Calculated properties

We ran GGA-PBE on orthorhombic Al1 Ba4 Fe1 Nb2 O12 (Amm2) (+3% uniaxial strain along [010]) and found that its net magnetization is 0.25 Bohr magnetons per atom.
When trigonal Re1 S1 Se1 (P3m1) (on the lattice of WSSe) is calculated with DFT-LDA, the net magnetization is 0.00 Bohr magnetons per atom.
We ran SCAN on PbLaFe2O6 (R32) and found that its net magnetization is 0.80 Bohr magnetons per atom.
We ran HSE06@PBE on tetragonal Hf1 Mo1 O8 Zr2 (P-4m2) and found that its net magnetization is 0.17 Bohr magnetons per atom.
When monoclinic Co1 Fe1 Ni2 (Cm) (+2% biaxial strain in the (001) plane) is calculated with GGA-PBE, the net magnetization is 1.40 Bohr magnetons per atom.
We ran GGA-PBE on CsCl-type GdCu and found that its net magnetization is 3.57 Bohr magnetons per atom.
We ran GGA-PBE on orthorhombic Cr5 Sn1 Tl2 (F222) and found that its net magnetization is 0.00 Bohr magnetons per atom.
We ran GGA-PBEsol on orthorhombic Ag1 Al4 Co2 Ni1 (Pmmm) (-0.5% uniaxial strain along [100]) and found that its net magnetization is 0.12 Bohr magnetons per atom.
When tetragonal Ga2 La1 Mn1 (P4/mmm) (-1.2% biaxial strain in the (001) plane) is calculated with GGA-PBEsol, the net magnetization is 0.78 Bohr magnetons per atom.
We ran DFT-LDA on orthorhombic Fe2 Ni1 Pt1 (Pmmm) and found that its net magnetization is 1.58 Bohr magnetons per atom.
When CoPdNi2 (C2/m) is calculated with r²SCAN, the net magnetization is 0.95 Bohr magnetons per atom.
When orthorhombic Br2 Cr1 O2 Ti1 (Pmm2) is calculated with DFT-LDA, the net magnetization is 0.66 Bohr magnetons per atom.